PBEsol gives B2NP (R3m, no. 160) (remark: without LO-TO splitting) a top optical phonon of 988 cm-1.
PET-MAD-S 1.6 (machine-learned potential) predicts that MgCd2HgSe4 (Cm, no. 8) (remark: without LO-TO splitting) has a top optical phonon of 285 cm-1.
PBE gives Co2PtPd (Pmmm) (remark: without LO-TO splitting) a top optical phonon of 216 cm-1.
PET-OMat-S (machine-learned potential) gives W3Ge2Si4 (Fmm2, no. 42) (remark: without LO-TO splitting) a top optical phonon of 395 cm-1.
PBEsol gives HfZr2N3 (C2/m) (remark: without LO-TO splitting) a top optical phonon of 515 cm-1.
PET-MAD-S 1.6 (machine-learned potential) predicts that In3PAsSb (Cm, no. 8) (remark: without LO-TO splitting) has a top optical phonon of 303 cm-1.
PBEsol predicts that PtNi4Al5 (P4/mmm) (remark: without LO-TO splitting) has a top optical phonon of 370 cm-1.
PET-OMat-S+D3(BJ) (machine-learned potential) gives TiSnS4 (Imma, no. 74) (remark: without LO-TO splitting) a top optical phonon of 356 cm-1.
PBEsol gives MgScGaO4 (R3m, no. 160) (remark: without LO-TO splitting) a top optical phonon of 662 cm-1.
EAM (force field) gives NiCu4 (C2/m) (remark: without LO-TO splitting) a top optical phonon of 252 cm-1.
PBE+D3(BJ) gives Ge5SiAsP5 (Cm) (remark: without LO-TO splitting) a top optical phonon of 473 cm-1.
LDA gives a free-standing 2D crystal of carbon (C) (R-3m, no. 166) (2 layers) (remark: without LO-TO splitting) a top optical phonon of 1615 cm-1.
MACE-MPA-0 (machine-learned potential) predicts that Ta2AsP (Imm2) (remark: without LO-TO splitting) has a top optical phonon of 340 cm-1.
MEAM (force field) predicts that CrNi3 (P-6m2, no. 187) (remark: without LO-TO splitting) has a top optical phonon of 281 cm-1.
PET-MAD-S 1.6 (machine-learned potential) predicts that ordered Ba0.5Sr0.5Mg (Cm, no. 8) (remark: without LO-TO splitting) has a top optical phonon of 192 cm-1.
PBE gives GeSi3C3Sn (P3m1, no. 156) (remark: without LO-TO splitting) a top optical phonon of 784 cm-1.
PBEsol predicts that HfTi2N3 (I4/mmm) (remark: without LO-TO splitting) has a top optical phonon of 617 cm-1.
MACE-MPA-0 (machine-learned potential) predicts that TiNb2CN2 (P-3m1) (remark: without LO-TO splitting) has a top optical phonon of 506 cm-1.
SevenNet-l3i5 (machine-learned potential) gives RuCuAl4 (R-3m, no. 166) (remark: without LO-TO splitting) a top optical phonon of 269 cm-1.
PBE gives HgTiN2 (P3m1) (remark: without LO-TO splitting) a top optical phonon of 787 cm-1.
SevenNet-0 (machine-learned potential) predicts that InAlSbBi (R3m, no. 160) (remark: without LO-TO splitting) has a top optical phonon of 254 cm-1.
optB88-vdW gives GeSb2S2Te2 (R3m) (remark: without LO-TO splitting) a top optical phonon of 227 cm-1.
PET-OMat-S (machine-learned potential) predicts that ordered PtGe0.5Si0.5 (P2_1/m, no. 11) (remark: without LO-TO splitting) has a top optical phonon of 375 cm-1.
SevenNet-0 (machine-learned potential) gives Ru3Co2NiAl6 (P-3m1, no. 164) (remark: without LO-TO splitting) a top optical phonon of 312 cm-1.